NbVNi3 (Cmcm) by r²SCAN with spin–orbit coupling -> orbital moments (spins along b, V) -0.003 μB, orbital moments (spins along c, V) 0.000 μB
CaAuIn (P-6m2) by r2SCAN meta-GGA -> colour CIELAB (L*) 80, colour CIELAB (a*) 7, colour CIELAB (b*) 1, colour CIELAB (C*) 7
SrAgZn2Al (Imm2) by r2SCAN meta-GGA -> permittivity at 633 nm (ε1) -13, permittivity at 633 nm (ε2) 17
Ca3Zn9Ga2 (Immm) by r2SCAN meta-GGA -> unscreened plasma energy of free electrons 5.00 eV, least unscreened plasma energy over polarisations 4.41 eV, lowest plasmon 12.06 eV, plasmonic quality −ε1/ε2 at 633 nm 0.55, sunlight absorbed by an opaque piece 28 %, daylight through a 10 nm film 19 %